Q: What does r2SCAN+D3(BJ) give for a B_{Ge} center in orthorhombic CuGeO3 (space group Pmma) (1 in 8) (remark: not the ground state)?
A: The total spin moment per cell is 7 μ_B and the highest spin moment of any atom is 0.661 μ_B.

Q: What does vdW-DF2 give for a Zn_{Sb} center in Rb3SbF6 (space group R3) (1 in 4)?
A: The total spin moment per cell is 0.999 μ_B and the highest spin moment of any atom is 0.086 μ_B.